{"compound": "S jump along the O-Si⁴⁺-O unit at site 32, with Si-O-Si bond angles of 157° and 152°, in SiO₂/Si(001) interface model B at an applied strain of +6.0%", "method": "PET-MAD (a learned potential)", "total-energy change for the migration step [eV]": 0.494, "migration barrier [eV]": 1.44}
{"compound": "a-SiO₂ model C O diffusion step at site 38 (path O-Si⁴⁺-O, Si-O-Si 127°/138°)", "method": "r2SCAN (CP2K, on a learned potential's structure)", "total-energy change for the migration step [eV]": 0.344, "migration barrier [eV]": 1.29}
{"compound": "B hopping along Si¹⁺-Si¹⁺-CH2(for O) at a Si(110)/SiO2 interface, model A (entry 30: Si-Si 2.36 Å, Si-O-Si 143°) at -1.2% strain", "method": "r2SCAN (VASP, on a learned potential's structure, mesh: 2)", "total-energy change for the migration step [eV]": 0.272, "migration barrier [eV]": 0.471}
{"compound": "Ge diffusion hop via O-Sn-O, with Sn occupying the Si⁴⁺ site, at a +4.0%-strained SiO₂/Si(110) interface (model A, around site 1, ∠Si-O-Si = 125° and 138°)", "method": "PET-MAD (a learned potential)", "total-energy change for the migration step [eV]": -0.107, "migration barrier [eV]": 1.12}
{"compound": "Ge jump along Si(0)–Si(III)–O in Si(001)/SiO₂ interface model A (entry 1, d(Si–Si) = 2.39 Å, ∠Si–O–Si = 118°)", "method": "PET-MAD (a learned potential)", "total-energy change for the migration step [eV]": 0.718, "migration barrier [eV]": 0.768}
{"compound": "Te diffusing via the Si²⁺-O-Si³⁺ path across bridge 28 (bond angle 144°) in model C of the Si(110)/SiO₂ interface strained by +3.0%", "method": "r2SCAN (VASP, relaxed, arrangements: 3, test path: True)", "total-energy change for the migration step [eV]": 0.868, "migration barrier [eV]": 1.27}
{"compound": "P hopping along Si¹⁺-O-Si²⁺ at a rough Si(001)/SiO2 interface (across 19: Si-O-Si 146°) at +6.0% strain", "method": "PET-MAD (a learned potential)", "total-energy change for the migration step [eV]": 0.782, "migration barrier [eV]": 0.926}
{"compound": "N jump along Si(0)–Si(III)–CH₂ (O replaced by CH₂) at the SiO₂/Si(110) interface (structure A, entry 19, Si–Si = 2.37 Å, Si–O–Si = 139°)", "method": "HSE06 (VASP, on a learned potential's structure)", "total-energy change for the migration step [eV]": 2.20, "migration barrier [eV]": 3.80}